Experiment gives VN (cubic, Fm-3m) a density of 6.04 g/cm³ and a cohesive energy of 6.24 eV per atom (atomization enthalpy at 298 K, thermochemical cycle).
Q: What does r²SCAN give for vanadium mononitride (VN) (R-3m)?
A: The mass per unit volume is 6.31 g/cm^3, the E_hull (compound itself excluded from the hull) is 31 meV/atom, the energy of cohesion is 6.05 eV per atom and the density of states at the Fermi level is 0.18 per eV per atom.

Q: What does r2SCAN+rVV10 give for yttrium hafnium nitride (Y3Hf3N7) (Cmcm)?
A: The magnetization M is 0.00 μ_B/atom.

Task: estimate the r2SCAN+U result for Co2GaF7 (C2221).
Answer: mass per unit volume 4.65 g/cm^3 and E_hull (compound itself excluded from the hull) 21 meV/atom

Q: What does r²SCAN give for intermetallic SrLaAl (P-4m2) (remark: the magnetic order is undecided)?
A: The magnetization M is 0.10 μ_B/atom.